DFT results

## N at the coincidence interface of Rh(111) with N-terminated WC-type TaN(0001), one solute atom per 1.00 nm², matched at 16:13 surface cells, rotated by 13.9°, TaN strained by 1.5% and 1.5%
r2SCAN results
remark: not checked against measurements; an idealized interface, with no sites tried inside the TaN; the host has moments that may be an artifact; the fracture surfaces are metastable
E_seg,FS (interstitial site in bulk Rh, solute on the Rh fracture surface, negative if favourable): -2.24 eV

## C at the coincidence interface of Rh(111) with TiN(001), one solute atom per 1.00 nm², matched at 16:11 surface cells, rotated by 4.3°, TiN strained by 2.4% and -0.8%
r2SCAN results
remark: not checked against measurements; an idealized interface, with no sites tried inside the TiN; the host has moments that may be an artifact
EFS^seg, bulk Rh interstitial site to TiN fracture surface (negative if bound): 1.33 eV